Calculated properties

HISS gives titanium rhodium zinc germanide (TiRh4Zn2Ge) (P4/mmm, #123) an electronic DOS in a window of about ±0.4 eV centered on the Fermi energy of 0.215 states/eV per atom.
HSE gives Co2ZnSi (Cmmm) a compression modulus of 210 GPa.
r2SCAN+rVV10 gives the (110) facet of Hf2FeCu intermetallic (Fm-3m, #225) (d_slab = 8.9 Å) an electron work function of 4.2 eV.
HSE gives Cd substituting for Zn (next to 4 S) in Zn4S3Te (P-4m2) (1 in 16) a calculated width of the largest electronic gap close to EF of 2.047 eV and a calculated HOMO-LUMO gap of 2.047 eV.
HSEsol predicts that the (010) facet of calcium gold tin nitride (Ca4AuSnN2) (Amm2, #38) (d_slab = 7.0 Å) has an electronic DOS in a window of about ±0.2 eV centered on the Fermi energy of 0.253 states/eV per atom.
DFT-LDA predicts that the C(B) defect in iron nickel boride (FeNiB) (Pnma, #62) (1/8 substitution) (remark: doubtful: it includes the strain energy of another functional's geometry) has an energy of substitution of 1.6 eV.
r²SCAN predicts that a neutral Ru vacancy (8-fold site) in Sc4Ru3Ga (R-3m) (32-atom cell) has an average outward displacement of the defect's nearest neighbors of -0.029 Å and a largest atomic shift in the host crystal of 0.053 Å.
BEEF-vdW gives Co substituting for Zn (4-fold site) in Sr2Au4Zn3Ga (C222) (1 in 9) an electronic DOS in a window of about ±0.4 eV centered on the Fermi energy of 0.492 states/eV per atom, a spin polarisation of the electronic states near the Fermi level of -12.14 %, a total spin moment ms of the cell of 1.204 Bohr magnetons and a highest spin magnetic moment among all atomic sites of 1.575 Bohr magnetons.
GGA-PBEsol predicts that a (110) slab of DyAl intermetallic (approx. thickness 10 Å, Lu instead of the outermost Dy) has a mean nearest-neighbor separation of 3.040 Å, a thickness d from the bottommost to the topmost atom of 7.718 Å and a shortest interatomic distance between a substituted site and the remainder of the film of 2.983 Å.
r²SCAN gives the (110) facet of manganese cobalt oxide (MnCoO4) (Imma, #74) (d_slab = 8.0 Å) (remark: doubtful) a mean nearest-neighbor separation of 1.812 Å, a film thickness measured between the outermost atomic centers of 6.471 Å and a smallest interatomic separation of 1.709 Å.
HISS predicts that Ba5Ga2Al3Sn intermetallic (P-6m2, #187) has an electronic DOS in a window of about ±0.4 eV centered on the Fermi energy of 0.324 states/eV per atom.
PET-OMat-S+D3(BJ) (machine-learned potential) gives the Ti(i)^0 defect in Hf2TiGeO8 (P2, #3) (36-atom host supercell, chemical potentials taken from the elemental phases) an E_form of 0.4 eV.